Calculated properties

Compound  Symmetry  System  Method  Density of states N(E) averaged over approximately E_F ± 0.4 eV [states/eV per atom]  Spin polarization ratio near the Fermi energy [%]  Maximum site-projected spin moment [Bohr magnetons]
FeMoCo16  #12  -  r2SCAN+rVV10  0.852  -46.19  2.992
ScBi3Ru2O9  #12  at 10 GPa  HSE  0.070  -65.61  0.698